Calculated properties

Calculations on Bi2CaNa4 in R-3m with DFT (r2SCAN) yield a calculated Kane parameter Ep for the transition across the lowest direct bandgap of 3.42 eV.
Calculations on wülfingite (ZnO2H2) with hybrid DFT (HSE06) yield an assured electron density-of-states effective mass (HSE06) of 0.45 mₑ and a smallest vertical energy difference, up to 5 eV, between the electron band and the next band near the conduction band edge in HSE06 of 2.39 eV.
Calculations on AlInSe2 in I4/mcm with TASK yield a calculated TASK lowest direct band gap minus fundamental band gap of 0.19 eV.
With DFT (r2SCAN), we obtain for a Pd6Ti3CaSr2Sb6(11-20) slab in P-3m1 a surface energy γ of 0.98 J/m².